Calculated properties

trirutile-type Ta2NiO6
functional: DFT (PBE)
density: 8.23 g/cm³
signed distance to the hull of all other phases (positive above): 35 meV/atom
cohesive energy: 6.78 eV/atom

LiZnSbO4 (Imma)
functional: r2SCAN+rVV10
density: 5.64 g/cm³
signed distance to the hull of all other phases (positive above): 36 meV/atom
cohesive energy: 4.31 eV/atom

La2HgO4 (C2/m)
functional: r2SCAN meta-GGA
density: 7.27 g/cm³
signed distance to the hull of all other phases (positive above): -76 meV/atom
cohesive energy: 5.63 eV/atom

LaSeBr (R-3m)
functional: r2SCAN+rVV10
density: 5.33 g/cm³
signed distance to the hull of all other phases (positive above): 59 meV/atom
cohesive energy: 5.08 eV/atom

LiCuFeF6 (P42nm)
functional: DFT (PBEsol)
density: 4.06 g/cm³
electronic DOS g(EF): 0.50 per eV per atom

BePtC2N2 (R3m)
functional: r2SCAN meta-GGA
density: 6.69 g/cm³
signed distance to the hull of all other phases (positive above): 325 meV/atom
cohesive energy: 5.79 eV/atom

Ir2ThAs2 (P4/nmm)
functional: DFT (PBE)
density: 13.59 g/cm³
signed distance to the hull of all other phases (positive above): 6 meV/atom
cohesive energy: 6.14 eV/atom
electronic DOS g(EF): 0.45 per eV per atom

TiCr2NiO6 (R3)
functional: r2SCAN+U
density: 5.14 g/cm³
signed distance to the hull of all other phases (positive above): 16 meV/atom

BiNaK2 (P6_3/mmc)
functional: r2SCAN+rVV10
density: 3.33 g/cm³
cohesive energy: 1.91 eV/atom

WSeS (P-3m1)
functional: rev-vdW-DF2
density: 8.46 g/cm³
signed distance to the hull of all other phases (positive above): 10 meV/atom

AgF4 (Cmc21)
functional: DFT (PBE)
density: 3.46 g/cm³
signed distance to the hull of all other phases (positive above): 43 meV/atom
cohesive energy: 2.21 eV/atom
electronic DOS g(EF): 0.14 per eV per atom

Ag2KF7 (C2/c)
functional: r2SCAN meta-GGA
density: 4.31 g/cm³
signed distance to the hull of all other phases (positive above): 15 meV/atom
cohesive energy: 2.88 eV/atom

TaTiN3 (R3c)
functional: r2SCAN meta-GGA
density: 8.17 g/cm³
cohesive energy: 6.74 eV/atom

Bi3LuO4Se2 (Cm)
functional: r2SCAN+rVV10
density: 9.56 g/cm³
signed distance to the hull of all other phases (positive above): 60 meV/atom
cohesive energy: 4.57 eV/atom

TaMn2Si (Fm-3m)
functional: DFT (PBE)
density: 10.47 g/cm³
signed distance to the hull of all other phases (positive above): 69 meV/atom
cohesive energy: 5.51 eV/atom
electronic DOS g(EF): 0.77 per eV per atom

Hf3As4P2S6 (C2/m)
functional: r2SCAN+rVV10
density: 5.15 g/cm³
signed distance to the hull of all other phases (positive above): 29 meV/atom
cohesive energy: 4.91 eV/atom

HfKF5 (Pnma)
functional: r2SCAN meta-GGA
density: 4.28 g/cm³
signed distance to the hull of all other phases (positive above): 92 meV/atom
cohesive energy: 5.43 eV/atom

MnLiNaSe2 (P3m1)
functional: r2SCAN+rVV10
density: 3.78 g/cm³
signed distance to the hull of all other phases (positive above): -14 meV/atom
cohesive energy: 3.54 eV/atom

Ag3SbS3 (Cc)
functional: r2SCAN+rVV10
density: 5.81 g/cm³
cohesive energy: 3.22 eV/atom
expt.: Ag3SbS3 (pyrargyrite, R3c): density 5.85 g/cm³ (pure mineral)

Ruddlesden–Popper SnCs2I4
functional: r2SCAN+rVV10
density: 4.17 g/cm³
signed distance to the hull of all other phases (positive above): 32 meV/atom
cohesive energy: 2.80 eV/atom

Y2Mn2Co15 (P63/mmc)
functional: r2SCAN meta-GGA
density: 7.97 g/cm³
signed distance to the hull of all other phases (positive above): 14 meV/atom
cohesive energy: 4.60 eV/atom
electronic DOS g(EF): 0.82 per eV per atom

CsMg2Zn2P3 (P-4m2)
functional: r2SCAN meta-GGA
density: 3.64 g/cm³
signed distance to the hull of all other phases (positive above): 6 meV/atom
cohesive energy: 2.79 eV/atom

CoNiSr2O6 (I4/mmm)
functional: r2SCAN+U
density: 5.77 g/cm³
signed distance to the hull of all other phases (positive above): 105 meV/atom
electronic DOS g(EF): 0.37 per eV per atom

NbScPr2As2 (P-4m2)
functional: r2SCAN meta-GGA
density: 6.77 g/cm³
signed distance to the hull of all other phases (positive above): 156 meV/atom
electronic DOS g(EF): 0.56 per eV per atom